Calculated properties

[DFT (r2SCAN)] Li3FeF6 (R-3) (remark: the magnetic order is undecided): net magnetization = 0.00 μ_B/atom